compound, space group, case, functional, remark, result
ZrTiS3Se, P3m1, "P substituting for Se, 1 in 4", LDA, doubtful, total magnetic moment per cell 0.000 μ_B; largest local spin magnetic moment μ_spin 0.000 μ_B
Sb4S3Te3, P1, "Cl_{Te} center (site 3 of 3), on 1 of 9 sublattice sites", optB88-vdW, -, calculated occupied-unoccupied gap 0.000 eV
HfZr2W3N6, P3, -, r2SCAN, -, mean atomic volume 11.7 A^3/atom
Co2MnWP2, Pmn2_1, -, MACE-MPA-0 (machine-learned potential), -, ΔE_f -0.55 eV atom⁻¹
TiTaO4, P2_1/c, -, PBEsol, -, DOS near E_F (about ±0.4 eV) 0.467 states/eV per atom; spin polarization around the Fermi energy 58.55 %; largest local spin magnetic moment μ_spin 0.747 μ_B
IrPtSi2, Pmc2_1, "(010) facet, 18.1 Å thick film", PBEsol, -, DOS near E_F (about ±0.2 eV) 0.173 states/eV per atom
Co7AuIn4, P2/m, "Zn_{In} center (next to 1 Au, 10 Co and 3 In), on 1 of 8 sublattice sites", r2SCAN, -, lattice parameter along the a axis 5.346 angstrom; cell length b 4.278 angstrom; c-axis lattice parameter 7.533 angstrom; mean distance between the dopant and its 14 nearest neighbours 2.764 angstrom; per-atom volume change ΔV/V_0 -0.127 %
cubic Laves phase YRh2, -, "neutral V_{Rh} center, in the rhodium-rich limit, using a cell of 24 atoms", PBEsol, -, formation energy E_f 2.48 eV
Co6NiRuSi16, Fm-3m, -, LDA (VWN), -, DOS near E_F (about ±0.4 eV) 0.334 states/eV per atom
GeSc2SeTe3, Imm2, -, r2SCAN, -, lattice parameter along the a axis 5.792 angstrom; cell length b 5.864 angstrom; c-axis lattice parameter 11.53 angstrom; calculated density 5.292 g/cc; mean nearest-neighbour (NN) spacing 2.761 angstrom; smallest interatomic separation 2.526 angstrom
chromium thiobromide, Pmmn, "two-dimensional structure, 2 monolayers", r2SCAN+rVV10, -, largest local spin magnetic moment μ_spin 3.050 μ_B
NaCuSe, P4/nmm, -, PBE+D4, doubtful: it includes the strain energy of another functional's geometry, ΔE_f -0.50 eV atom⁻¹
SnGeS2Se2, C2/m, "two-dimensional structure, 1-layer", PBEsol+D3(BJ), -, cleaving energy 0.54 J m⁻²
YSc3AlN5, Cm, -, PBE0, -, calculated E_gap 1.98 eV
L10 NiFe, P4/mmm, "(110) facet, 8.7 Å thick film", WC, -, DOS near E_F (about ±0.2 eV) 0.919 states/eV per atom; largest local spin magnetic moment μ_spin 2.908 μ_B
Hf4WC5, R-3m, "Ti_{Hf} center (site 1 of 2), on 1 of 12 sublattice sites", PBEsol, -, DOS near E_F (about ±0.4 eV) 0.205 states/eV per atom